DFT results

| Compound | Functional | Remark | Activation barrier from the adsorbed reactant [eV] |
|---|---|---|---|
| ring cleavage of surface-bound cyclo[C(C)CCHCHCH] to give the open-chain species CCHCHCHCC* on Ir(211) | RPBE//rev-vdW-DF2 | - | 1.53 |
| CH2C(CH2)CH2O* → CH2C(CH2)CHO* + H* on Ru(0001) | RPBE//rev-vdW-DF2 | - | 0.31 |
| SiHCH3* → SiCH3* + H* on Cu(111) | rev-vdW-DF2 | this method missed its lab check | 0.22 |
| elementary step *AlH(N(CH3)3) → *Al(N(CH3)3) + *H on the Al/Sc termination of Al3Sc(111) | optB88-vdW//rev-vdW-DF2 | the same calculation in rev-vdW-DF2 missed its lab check | 0.33 |